Calculated properties

GGA-PBEsol gives YLuZn2P2O2 (P2/m) a volume per atom of 15.7 Å^3/atom.
PET-OMAD-S (machine-learned potential) gives C3 Cd1 Ta4 (P63/mmc) (remark: without LO-TO splitting) a highest phonon wavenumber at q = 0 (without LO–TO splitting) of 703 cm-1.
HSE predicts that silver orthovanadate (Ag3VO4) (Imm2) has a calculated smallest valence-to-conduction band gap at the same k-point of 2.004 eV.
GFN1-xTB (tight binding) predicts that Ge1 Si8 Sn1 (Imm2) has a bulk modulus of 81 GPa.
PET-OMat-S (machine-learned potential) gives Co2AuSn4 (R-3m) a lowest optical-branch frequency at the BZ center (negative for an imaginary mode) of 67.75 cm-1.
GGA-PBEsol gives Hg2 Se1 Sn2 Te3 (R-3m) a ΔEf of -0.19 eV atom⁻¹.
r²SCAN gives Fe2MnPd (Fm-3m) a volume per atom of 13.4 Å^3/atom.
r²SCAN gives Hg2 S1 Se1 (R3m) (R3m order with 38% unlike pairs) a ΔEf of -0.21 eV atom⁻¹.